Computed values

We ran DFT (r2SCAN) on Sr2Au4Ge3As in P-4m2 and found that its imaginary dielectric function ε2 (interband only) at 0.5 eV is 79, its imaginary dielectric function ε2 (interband only) at 0.75 eV is 53, its imaginary dielectric function ε2 (interband only) at 1 eV is 37, its imaginary dielectric function ε2 (interband only) at 1.25 eV is 22, its imaginary dielectric function ε2 (interband only) at 1.5 eV is 16 and its imaginary dielectric function ε2 (interband only) at 2 eV is 12.

When K2TcI4Br2 in C2/m is calculated with r2SCAN+rVV10, the Br 4p PDOS per atom integrated over occupied states is 5.4 and the occupied Br 4p band centre relative to the VBM is -2.30 eV.

We ran DFT (r2SCAN) on Pd3Pb2As in Cmc21 and found that its G is 31.6 GPa, its Young modulus is 85.6 GPa, its Poisson's ratio σ is 0.35, its crystallographic density Dx is 11.1 g/cm³, its incompressibility K is 98.3 GPa and its universal elastic anisotropy (AU) is 0.35.

We ran r2SCAN+U on Zn2CoTeO6 in C2/c and found that its 44 component of the elastic stiffness tensor in Voigt notation is 74.3 GPa, its 55 component of the elastic stiffness tensor in Voigt notation is 44.3 GPa, its 66 component of the elastic stiffness tensor in Voigt notation is 32.7 GPa, its 15 component of the elastic stiffness tensor in Voigt notation is -3.1 GPa, its 25 component of the elastic stiffness tensor in Voigt notation is 14.4 GPa and its 35 component of the elastic stiffness tensor in Voigt notation is -20.4 GPa.

We ran DFT (r2SCAN) on ZrCoNiIn in F-43m and found that its nearest-neighbour Co–In distance is 2.73 Å, its nearest-neighbour Zr–Co distance is 2.73 Å and its nearest-neighbour Zr–Ni distance is 2.73 Å.

We ran r2SCAN+rVV10 shifted to the HSE06 gap on NpCl3 in P63/m and found that its real part of the refractive index at 589 nm with the electric field perpendicular to c is 1.94 and its n (E ∥ c, λ = 589 nm) is 1.99.

We ran DFT (r2SCAN) on Gd3Cu4Ge4 in Immm and found that its 11 component of the elastic stiffness tensor in Voigt notation is 199 GPa, its 12 component of the elastic stiffness tensor in Voigt notation is 71.5 GPa, its 13 component of the elastic stiffness tensor in Voigt notation is 52.5 GPa, its 22 component of the elastic stiffness tensor in Voigt notation is 180 GPa, its 23 component of the elastic stiffness tensor in Voigt notation is 49.4 GPa and its 33 component of the elastic stiffness tensor in Voigt notation is 207 GPa.

When C10H6CuN4NiS4 in P42/mmc is calculated with r2SCAN+rVV10, the principal component of the electric field gradient at the sulfur site is 16.9 ×10²¹ V/m², the S quadrupolar asymmetry parameter ηQ is 0.24, the S quadrupolar coupling constant CQ (absolute value) is 28.4 MHz and the position of the highest-frequency peak in the sulfur NQR spectrum is 14.3 MHz.

When orthorhombic Gd2TiO5 is calculated with DFT (r2SCAN), the bulk modulus B0 is 142 GPa.

We ran DFT (r2SCAN) on TiTa3Nb in C2/m and found that its normalized volume derivative of the magnetic moment, (V/M)(dM/dV) is 13.4 and its incompressibility K is 176 GPa.

We ran r2SCAN+U+rVV10 on K2VI5 in C2 and found that its nearest-neighbour V–I distance is 2.62 Å and its nearest-neighbour K–I distance is 3.46 Å.

When La4Cu3Sb8 in I-42m is calculated with r2SCAN+rVV10, the La 5d partial density of states at the Fermi level per eV per La atom is 0.23, the La 4f partial density of states at the Fermi level per eV per La atom is 0.098, the Cu 3d partial density of states at the Fermi level per eV per Cu atom is 0.12, the Sb 5s partial density of states at the Fermi level per eV per Sb atom is 0.029 and the Sb 5p partial density of states at the Fermi level per eV per Sb atom is 0.38.

We ran DFT (r2SCAN) on BaCrS2 in P4/nmm and found that its calculated electronic band gap is 0.00 eV.

When Rb2NaCeBr6 in P21/c is calculated with r2SCAN+U, the absolute difference between majority- and minority-spin VBM energies is 1.55 eV and the conduction band edge splitting ΔEc between spin channels is 0.87 eV.

When YCdIO6 in P-31c is calculated with DFT (r2SCAN), the formation energy relative to the convex hull is 55 meV atom⁻¹, the atomisation energy per atom is 4.15 eV atom⁻¹, the crystallographic density Dx is 5.81 g/cm³ and the SOC-corrected formation energy is -1.524 eV atom⁻¹.

We ran DFT (r2SCAN) on Ir-193 Moessbauer spectrometry of La2Ir2Au in Immm and found that its Ir Mössbauer isomer shift with respect to iridium metal is 1.50 mm/s.